Simulation summary

SrZnInGa2 (space group Imm2) by DFT-r2SCAN → Zn–Ga nearest-neighbor distance 2.49 Å, Zn–In nearest-neighbor distance 2.71 Å, Sr–Ga nearest-neighbor distance 3.35 Å
ZrRhIrSn (space group I-4m2) by DFT-r2SCAN → Rh–Sn nearest-neighbor distance 2.84 Å, Zr–Ir nearest-neighbor distance 2.84 Å, Zr–Rh nearest-neighbor distance 2.84 Å
YZrSn (space group P4/nmm) by DFT-r2SCAN → Zr–Sn nearest-neighbor distance 3.10 Å, shortest Zr–Zr distance 3.10 Å, Y–Sn nearest-neighbor distance 3.15 Å
C10H10BCl3CuF4N2S2 (space group P-1) by r²SCAN+rVV10 → N–H nearest-neighbor distance 1.03 Å, H–C nearest-neighbor distance 1.08 Å, shortest C–C distance 1.37 Å, B–F nearest-neighbor distance 1.39 Å, C–S nearest-neighbor distance 1.75 Å, Cu–Cl nearest-neighbor distance 2.25 Å
C8H20N6O4S2 (space group P-1) by r²SCAN+rVV10 → H–N nearest-neighbor distance 1.04 Å, C–H nearest-neighbor distance 1.09 Å, C–N nearest-neighbor distance 1.18 Å, C–O nearest-neighbor distance 1.26 Å, C–S nearest-neighbor distance 1.63 Å
V4Fe3Ru (space group P4/mmm) by DFT-r2SCAN → V–Fe nearest-neighbor distance 2.53 Å, V–Ru nearest-neighbor distance 2.56 Å
layered LiFe(SO4)(OH) by r²SCAN+U → H–O nearest-neighbor distance 0.98 Å, S–O nearest-neighbor distance 1.47 Å, Li–O nearest-neighbor distance 1.94 Å, Fe–O nearest-neighbor distance 2.05 Å
URhIn (space group P-62m) by DFT-r2SCAN → Rh–In nearest-neighbor distance 2.73 Å, U–Rh nearest-neighbor distance 3.00 Å